First-principles data

Compound	System	Functional	Remark	Segregation energy ΔE_seg from a bulk Au substitutional site (negative if bound) [eV]
Sn-doped Σ7 (321)[-111] symmetric tilt grain boundary in fcc Au	solute replacing Au at 2.6 Å from the GB plane, coverage of 1 atom per 0.95 nm²	r2SCAN meta-GGA	this method missed its lab check	-0.23